Simulation summary

harmonic transition-state theory on rev-vdW-DF2 gives loss of H from the side group of cyclo[C(C(C)(CH$_3$))CHCHC(CO)CHCH]* to the surface, giving cyclo[C(C(C)(CH$_2$))CHCHC(CO)CHCH]* + H*, on Ru(10$\bar{1}$1) (remark: this method missed its lab check on barriers) a log10(k$_f$/s⁻¹) at 200 °C of 7.2, a log10(k$_f$/s⁻¹) at 300 °C of 8.2, a log10(k$_f$/s⁻¹) at 400 °C of 8.9 and a log10 of the reverse rate constant in s⁻¹ at 300 °C, per site at unit coverages of 4.6.